Calculated properties

With LDA, we obtain for Sn2S3Se (P3m1) a m_e* of 0.33 m_e. With GLLB-SC, we obtain for NaLiNb2O6 (R3) (-2.4% biaxial strain in the (0001) plane) (remark: doubtful) a m_e* of 1.53 m_e. With r2SCAN, we obtain for a two-dimensional crystal of Bi6SSe4Te4 a m_e* of 0.12 m_e. With r²SCAN+D3(BJ), we obtain for cadmium metastannate (R32) (+2.25% strain applied along the [1-100] axis) a m_e* of 0.18 m_e. With r2SCAN, we obtain for indium(III) oxide (P-3m1) a m_e* of 0.17 m_e. Measurements on In2O3 (cubic, Ia-3) find an electron mass of 0.3 m_e. With PBEsol, we obtain for CuAu-ordered AlInAs2 (uniaxial strain ∥ [110]: +1.6%, transverse dimensions constant) a m_e* of 0.05 m_e. Calculations on In3GaSe4 (P3m1) (uniaxial strain ∥ [11-20]: +2%, transverse dimensions constant) with PBE+D3(BJ) (remark: doubtful: the gap is so narrow that the bands may be inverted) yield a m_e* of 0.06 m_e. With PBEsol, we obtain for Ga3AlP3As (Cm) (+3% biaxial strain parallel to (010)) (remark: doubtful) a m_e* of 0.20 m_e. Calculations on Mg4SnN4 (P-43m) with PBE (remark: doubtful: the gap is so narrow that the bands may be inverted) yield a m_e* of 0.07 m_e. With r2SCAN, we obtain for rubidium cadmium chloride (P6_3mc) a m_e* of 0.43 m_e. With PBEsol, we obtain for Na2MgF4 (I4/mmm) a m_e* of 0.56 m_e. Calculations on Ba2SnTiO6 (P4mm) (+4.5% shear strain between [001] and [100]) with GLLB-SC yield a m_e* of 0.55 m_e. With PBEsol, we obtain for Sr2HfPbO6 (Fm-3m) a m_e* of 0.32 m_e. With revPBE+D3(BJ), we obtain for AuBr (P42/ncm) (-2.25% uniaxial strain along [100]) a m_e* of 0.60 m_e. Calculations on Cs2SnF6 (Fm-3m) with BLYP yield a m_e* of 0.73 m_e. With GLLB-SC, we obtain for PbHgSe2 (R3m) (remark: doubtful) a m_e* of 0.13 m_e. With PBEsol, we obtain for Ti2ZrO6 (Immm) (remark: doubtful) a m_e* of 1.21 m_e. With PBE, we obtain for GeSiN2O (Cm) a m_e* of 0.45 m_e. Calculations on marcasite-type FeSe2 (Pnnm) with AM05 (remark: doubtful) yield a m_e* of 1.24 m_e. With PBEsol, we obtain for Ge5SiN8 (Pm) (-2% biaxial strain in the (100) plane) a m_e* of 0.30 m_e. Calculations on alpha-SnSe (Pnma) (+2.25% uniaxial strain along [010]) with LDA (VWN) yield a m_e* of 0.13 m_e. With PBEsol, we obtain for Ga5PAs4 (R3m) a m_e* of 0.04 m_e. With LAK, we obtain for Ba3HfSn2O9 (P4/mmm) a m_e* of 0.29 m_e. Calculations on In3Ga2AlP6 (Cm) with PBEsol+D3(BJ) yield a m_e* of 0.10 m_e.